Simulation summary

When the V_Al defect in BABF [#190] is calculated with r2SCAN with HSE06 band edges, the E_ZPL (electron capture, initial charge -2) is 4.87 eV, the d_FC (electron capture, initial charge state -2) is 1.22 eV, the average phonon energy ⟨ħω⟩ for electron trapping at a defect of charge -2 is 87 meV, the classical NMP barrier (e⁻ capture, initial charge state -2) is 2.72 eV, the PL peak position for radiative electron capture by the -2 charge state is 3.65 eV and the photoluminescence linewidth at 300 K for recombination of a conduction-band electron with the defect in charge state -2 is 0.80 eV.
We ran HSE06 on the Si_P defect in B3 aluminum phosphide and found that its E_ZPL (electron capture, initial charge 0) is 1.49 eV, its d_FC (electron capture, initial charge state 0) is 0.40 eV, its average phonon energy ⟨ħω⟩ for electron trapping at a defect of charge 0 is 46 meV, its S (Huang–Rhys, lower bound) for e⁻ capture at q = 0 is 8.7, its classical NMP barrier (e⁻ capture, initial charge state 0) is 0.75 eV and its PL peak position for radiative electron capture by the 0 charge state is 1.09 eV.